Calculated properties

- rubidium potassium sulfide (RbKS) (F-43m): DFT-PBEsol bulk modulus 19 GPa
- SbVO4 (I4_1/amd): DFT-PBEsol formation energy -1.92 eV per atom
- tantalum vanadium boride (TaVB4) (P6/mmm), 2/2 superlattice: DFT (r2SCAN) phonon-limited resistivity at 300 K 11.0 μΩ cm
- Sn2Ge3Se2Te3 (Cm): hybrid DFT (HSE06) calculated band gap 0.32 eV
- TiPtS2Te2 (P3m1), same cell size and shape as SnPtS2Te2: r2SCAN+rVV10 (remark: doubtful: it relaxed to a cell whose proportions differ from the given one's by over 8%) density of states within about 0.2 eV of the Fermi level 0.727 states/eV per atom
- WIr intermetallic (P4/mmm): DFT-PBEsol (remark: without LO-TO splitting) highest zone-center phonon 159 cm⁻¹
- copper mercury telluride (Cu2HgTe2) (Pmmn): DFT-PBEsol formation energy 0.05 eV per atom
- Au2Cu2SnSb (I4mm), -2% biaxial strain in the (001) plane: hybrid DFT (HSE06) density of states within about 0.2 eV of the Fermi level 0.278 states/eV per atom, energy relative to the unstrained cell 5.417 meV/atom, mean in-plane stress, positive in tension -1.999 GPa